First-principles data

diniobium trioxide (3 1 0) surface in C2/c | r2SCAN | surface energy: 1.8 J/m2
Cu8In in I4/mmm, (411) surface | r2SCAN | surface energy: 1.4 J/m2
Cd1 Ge1 Te4 Tl2 (1 1 0) surface in I-42m | r2SCAN (remark: may be polar) | surface energy: 0.4 J/m2
Ca3 Ni2 Sn7 (1 0 0) surface in Cmmm, ISPIN = 1 | r2SCAN+rVV10 | surface energy: 0.8 J/m2
LaAg4Ga2 in Cmmm, (130) surface | PBEsol | surface energy: 1.1 J/m2
F6 Ga1 K2 Li1 (2 1 0) surface in Fm-3m | r2SCAN | surface energy: 0.6 J/m2
KZnAs in P-6m2, (11-22) surface | r2SCAN+rVV10 | surface energy: 0.6 J/m2
Mo1 O12 Te3 Y2 (1 0 0) surface in Pnma | r2SCAN+rVV10 | surface energy: 0.3 J/m2
SiTe in R3m, (11-26) surface | r2SCAN+rVV10 | surface energy: 0.4 J/m2
Pt6 Si5 (0 0 1) surface in P2₁/m | r2SCAN | surface energy: 1.6 J/m2
HfFe6Al6 in Immm, (101) surface | r2SCAN | surface energy: 2.2 J/m2
trechmannite (AgAsS₂), (4-1-32) facet | r2SCAN+rVV10 | surface energy: 0.4 J/m2